Computed values

crystal & symmetry & case & method & remark & substitution energy E$_{sub}$ [eV] \\
\hline
ScCu$_5$ & F$\bar{4}$3m, No. 216 & titanium-on-scandium substitution, 1 in every 4 substituted & AM05 & doubtful: it includes the strain energy of another functional's geometry & 0.8 \\
HgTe & P3$_2$21, No. 154 & arsenic-on-mercury substitution, 1 in every 12 substituted & MACE-MPA-0 (machine-learned potential) & - & 0.6 \\
1T-VSe$_2$ & - & antimony-on-selenium substitution, 1 in every 18 substituted & N12 & doubtful: it includes the strain energy of another functional's geometry & 0.8 \\
InGaSSe & C2/m & Pb substituting for Ga, 1 in 6 & rVV10 & - & 0.8 \\
Sc$_2$NbPt$_9$ & P4/mmm, No. 123 & iridium-on-platinum substitution (site 2 of 4), 1 in every 18 substituted & r²SCAN+rVV10 & - & 0.8 \\
Ga$_7$AlTe$_3$Se$_5$ & P3m1, No. 156 & bromine-on-selenium substitution (site 2 of 5), 1 in every 15 substituted & rVV10 & - & 1.0 \\
Mg2SiO4 & Cmc21 & Se substituting for Mg (6-fold site), 1 in 20 & optPBE-vdW & - & 8.1 \\
MgBiO3 & R3 & Sc substituting for Mg (site 2 of 2), 1 in 8 & GGA-PBEsol & - & -2.6 \\
NaGaGeO$_4$ & I$\bar{4}$, No. 82 & cadmium-on-gallium substitution, 1 in every 5 substituted & PBEsol+D3(BJ) & doubtful: it includes the strain energy of another functional's geometry & 4.5 \\
CaGeO$_3$ wollastonite & P$\bar{1}$, No. 2 & gold-on-germanium substitution (site 2 of 3), 1 in every 6 substituted & BEEF-vdW & doubtful: it includes the strain energy of another functional's geometry & 7.2 \\
CuAlSeTe & I2$_1$2$_1$2$_1$, No. 24 & bismuth-on-selenium substitution, 1 in every 8 substituted & SevenNet-0 (machine-learned potential) & - & 2.0 \\
Cu$_2$InAlO$_4$ & P2/m, No. 10 & chlorine-on-oxygen substitution (next to 1 Al, 1 Cu and 2 In), 1 in every 16 substituted & MACE-MPA-0 (machine-learned potential) & - & 3.4 \\
MgPtSn & P$\bar{6}$2m, No. 189 & aluminum-on-platinum substitution (next to 3 Mg and 6 Sn), 1 in every 9 substituted & r²SCAN+rVV10 & doubtful & 2.4 \\
ZrPtSi & Pnma, No. 62 & indium-on-silicon substitution, 1 in every 8 substituted & DFT-LDA & doubtful: it includes the strain energy of another functional's geometry & 2.3 \\
IrCo$_5$Al$_6$ & C2/m, No. 12 & nickel-on-cobalt substitution (site 1 of 3), 1 in every 15 substituted & GGA-PBEsol & - & 0.1 \\
LaPtAuGa$_2$ & Cmme, No. 67 & nickel-on-platinum substitution, 1 in every 6 substituted & GGA-PBEsol & - & 1.1 \\